Simulation summary

Q: What does r²SCAN shifted to the HSE06 gap give for Tl2Np2O7 [C2/m]?
A: The calculated onset energy in excess of the band gap Eg is 0.33 eV, the E_onset (direct absorption, α = 10/μm) is 3.67 eV, the direct absorption coefficient at 589 nm is 0.00 per μm and the maximum theoretical PV efficiency for a 0.5-micrometer-thick absorber (direct absorption only) is 3.3 %.

Q: What does r²SCAN give for Ba2In3Sn2 [C2/m] (remark: metallic, and in good metals electrons carry most of the heat)?
A: The K/G is 1.74, the compressional wave velocity is 3.19 km/s, the S-wave velocity VS is 1.82 km/s, the mean acoustic wave velocity is 2.02 km/s, the Debye temperature θD is 189 K and the theoretical minimum κL is 0.37 W m⁻¹ K⁻¹.